First-principles data

Task: estimate the DFT-r2SCAN result for M'-type TaYO<sub>4</sub> (shear strain of +2.4% between the [010] and [001] directions).
Answer: hole mass (harmonic mean over directions) 1.899 m_e, energy relative to the unstrained cell 1.458 meV/atom and shear stress 1.584 GPa